Computed values

r2SCAN with a full core hole predicts that an O atom (neighbours In at 2.17 Å (which has 6 O), In at 2.20 Å (3 O), In at 2.23 Å (6 O), In at 2.34 Å (6 O); 3.5 Å from the defect) at an O vacancy (charge 0; the missing O was bonded to 3 In; nearest metals In at 1.7 Å, In at 1.8 Å, In at 2.8 Å, In at 3.3 Å and In at 3.7 Å) in amorphous In-Zn oxide (In:Zn = 2:1) (1 eV broadening, energy scale calibrated to ZnO's measured peak) (remark: not checked against measurements; a learned potential made the glass) has an oxygen K-edge photoabsorption cross section at peak 1 of 3 of 0.81 Mb, an O K-edge XAS peak cross-section (peak 2 of 3) of 0.90 Mb and an oxygen K-edge X-ray absorption cross section at peak 3 of 3 of 0.82 Mb. B3LYP-D4/C-PCM predicts that aqueous-phase scission of the aluminum–nitrogen bond in AlCl₂(H₂O)-NHAl(OH)₂(H₂O) (a molecular model for AlN) by the HF₂⁻ ion (3 additional explicit waters, etchant concentration 1 mol/L, via initial coordination of the entering group to the metal) (remark: this method missed its lab check; the metal has fewer neighbors than in many solids, so may react far more easily than its film; the metal may hold too few waters; ωB97M-V's barriers on metals are below measured ones; forms with a further bridge, which can be much lower, were left out) has a ΔG at 25 °C from the lower to the upper of the two points defining the ωB97M-V barrier of 64.4 kJ mol⁻¹. ωB97X-D3(BJ) gives the gas-phase abstraction SiH(N(CH3)2)3 + CH3 → Si(N(CH3)2)3 + CH4 a Si–H bond distance (reacting bond, first reactant) of 1.49 Å, a Si–H Mayer bond order in the first reactant (reacting bond) of 0.97 and a Hirshfeld charge of Si in the first reactant of 0.41 e. r²SCAN gives a defect pair of gallium at the magnesium position and scandium at the magnesium position in MgO (space group Fm-3m, no. 225) (most favourable atomic arrangement for each defect charge) (remark: the pair may not be bound; not checked against measurements) a minimum principal component of the elastic dipole tensor, charge state +2, Fermi level at the valence band maximum (positive for expansion) of 5.7 eV, a middle of the three eigenvalues of the elastic dipole P, charge state q = +2, Fermi level pinned at the VBM, P > 0 for expansion of 6.1 eV and a maximum principal elastic dipole, charge +2, E_F − E_VBM = 0 (positive for expansion) of 6.3 eV. HSEsol predicts that a defect pair of calcium at the yttrium position and hafnium at the yttrium position in bixbyite Y₂O₃ (most favourable atomic arrangement for each defect charge) (remark: not checked against measurements) has a defect relaxation volume in charge state +1 at E_F = E_VBM of -4.6 Å3 and a relaxation volume in charge state +1 with the Fermi level at the conduction band minimum of -0.3 Å3. PBEsol on r2SCAN geometries predicts that interstitial tungsten (Wᵢ) diffusion in HfB₂ (space group P6/mmm, no. 191) (remark: not checked against measurements) has an energy of the true interstitial relative to the lowest-energy configuration, in which it occupies a host site of 0.62 eV. PBEsol ΔSCF on r2SCAN+rVV10 geometries predicts that a C atom (bonded to 3 H and N; one of 8 alike) of intact adsorbed Ti(NMe2)4 on bare Ru(0001) (coverage 0.99 per nm²) (remark: not checked against measurements) has a core-level C 1s binding-energy shift (relative to C bonded to 3 H and N in gaseous Ti(NMe2)4, a mean over 8 such atoms, after adding the adsorbate-free surface's work function) of -0.32 eV. PBE0-D3(BJ)//ωB97X-D3(BJ) predicts that the gas-phase oxidative addition NbHCp2 + SiH2Cl2 → NbH2(SiHCl2)Cp2 (remark: the same calculation in ωB97M-V missed its lab check on transition metals' reaction enthalpies) has a ΔH of reaction at 298 K of -173.9 kJ mol⁻¹. RPBE//rev-vdW-DF2 predicts that the reaction SiF3N(CH3)2* → SiF2N(CH3)2* + F* on Co/Si-terminated CoSi2(110) (remark: the saddle is mainly another motion than the bond's breaking) has an apparent activation energy relative to the gas-phase reactant of 1.17 eV. r²SCAN predicts that S at a vacancy trap on the Ni sublattice of Ni₃Si (space group Pm-3m, no. 221) (remark: not checked against measurements; the small cell strains the interstitial, raising its energy) has a log₁₀ c_v for 50% S trapping at 100 °C (c_v in vacancies per host atom) of -49.3, a log₁₀ c_v for 50% S trapping at 400 °C (c_v in vacancies per host atom) of -27.7 and a log₁₀ c_v for 50% S trapping at 800 °C (c_v in vacancies per host atom) of -17.7. r2SCAN on HSE06 geometries predicts that palladium at the silicon position in beta-Si₃N₄ (space group P6₃/m, no. 176) (charge 0, spin 1, about C1 symmetry, nucleus: Si with 4 N at 1.71 to 1.75 Å, 2.89 Å from the atom with the most spin) (remark: the ground state is unsure) has a spin density integrated over the atom's Voronoi cell of 0.003 electrons. HSE06 predicts that a defect pair of substitutional oxygen and a single vacancy in diamond (C) (net spin moment: 1 μB for charge +1, 2 μB for charge 0) (remark: may be a broken-symmetry spin state) has a generalised configuration coordinate offset ΔQ between the +1 and 0 charge states of 0.35 amu^½ Å and a maximum atomic displacement between charge states +1 and 0 of 0.05 Å.